| Compound | Case | Method | Remark | Result |
|---|---|---|---|---|
| dissociation of adsorbed CH3OH into adsorbed CH3O and H on Mo(321) with 2.4 preadsorbed Cp ligands per nm² | periodic surface cell of 1.67 square nanometres | rev-vdW-DF2 | this method missed its lab check on clean surfaces' barriers; the layer has a lower arrangement that the search missed | transition-state energy relative to the adsorbed reactant 0.24 eV; reverse reaction barrier with respect to separately adsorbed products 1.93 eV |
| reaction Ir(cyclo[CH2CH2CHCHCH2CHCHCH])(Cp)* → Ir(Cp)* + cyclo[CH2CH2CHCHCH2CHCHCH]* on Ir(100) | - | rev-vdW-DF2 | this method missed its lab check; an adsorbate's ring lies on the surface, and has nearly left its metal; a much lower path may exist; an earlier saddle may be higher | transition-state energy relative to the adsorbed reactant 1.52 eV |